Computed values

La2C2S (space group C2/m) was studied in DFT (r2SCAN), where its magnetization M equals 0.00 μB/atom.
Within r2SCAN+D4, SeBr4 (space group I4/mmm) is found to have a magnetization M of 0.00 μB/atom.
Ba2YNbO6 (space group Fm-3m) was studied in DFT (r2SCAN), where its magnetization M equals 0.00 μB/atom.
Within r2SCAN+rVV10, YSc2Se3Cl3 (space group P2/c) is found to have a magnetization M of 0.00 μB/atom.
LaAg2Si2 (space group I4/mmm) was studied in DFT (r2SCAN), where its magnetization M equals 0.00 μB/atom.
Within DFT (r2SCAN), LiPt2Pb3 (space group R3m) is found to have a magnetization M of 0.00 μB/atom.
Within DFT (r2SCAN), Li2HgSiO4 (space group Pnma) is found to have a magnetization M of 0.00 μB/atom.
Within r2SCAN+rVV10, K2TaNbO6 (space group R3m) is found to have a magnetization M of 0.00 μB/atom.